DFT results

| compound | case | theory | remark | reverse activation energy [eV] |
|---|---|---|---|---|
| Si(111) with one Br on each top Si atom | etch step (*Si)2SiBr2 + HBr(g) → (*Si)SiBr3 + *SiH (HBr breaking the Si-Si back bond; once the site has reacted with 1 HBr), periodic surface cell, 1.15 nm² in area | rev-vdW-DF2//r²SCAN+rVV10 | r2SCAN+rVV10 missed its lab check on barriers; a barrierless path may exist; a higher saddle may lie on the way; includes the strain of a crowded layer; other bonds change too; the saddle covers only a later part of the step; the saddle covers only part of the step | 1.54 |
| hydroxylated α-cristobalite SiO2(101) surface with a single-silanol density of 4.9 OH/nm² | etch step (*CH2)(*O)2SiF + CH3F(g) → (*O)2SiF2 + *CH2(CH3) (CH3F breaking the Si-C back bond; CH2 in place of one of the site's O neighbours), periodic surface cell, 1.63 nm² in area | ωB97M-V//r²SCAN+rVV10 with a CCSD(T) cluster correction | r2SCAN+rVV10 missed its lab check on barriers; the product probably lies well above its usual form | 4.32 |